Simulation summary

Formula & Space group & System & Theory & Remark & Computed band-gap energy [eV] \\
\hline
Ba$_{3}$La$_{3}$InO$_{9}$ & R3, #146 & - & HSE12 & - & 4.60 \\
CdMgO2 & I-42d & - & r2SCAN & - & 1.67 \\
GeIBr & C2/m, #12 & - & r2SCAN+rVV10 & - & 2.27 \\
La2InTe & R-3m & - & r2SCAN+D3(BJ) & - & 0.00 \\
W2Mo2S2Te5Se & Cm & +3% biaxial strain in the (001) plane & HSE06+D3 & - & 0.89 \\
HfFe$_{2}$Pd$_{9}$ & P4/mmm, #123 & - & HSE12s & - & 0.00 \\
MoCoGe & Pnma, #62 & - & N12 & - & 0.00 \\
FeO & I4/mmm & - & r2SCAN+SOC & not the ground state & 0.00 \\
Fe$_{6}$InSb & P4/mmm, #123 & biaxially strained by +3.6% in the (001) plane & HSE06 & - & 0.00 \\
cadmium aluminum oxide & P$\bar{4}$2m, #111 & - & HSE06 & - & 4.08 \\
CsRbCaH4 & Cmcm & - & r2SCAN0 & - & 5.18 \\
strontium aluminum niobate & Fm$\bar{3}$m, #225 & +2.4% strain applied along the [111] axis & HSE06 & - & 4.51 \\
Ba2CoPtN & P4/mmm & at 2 GPa & HSE06 & - & 0.00 \\
NaLa$_{2}$TlTe$_{4}$ & P2/m, #10 & - & PBE0 & - & 2.23 \\
C$_{7}$H$_{9}$N & C2/c, #15 & - & r2SCAN+rVV10 & - & 3.89 \\
Cu2AlGaSSe3 & P1 & - & r2SCAN0 & - & 2.90 \\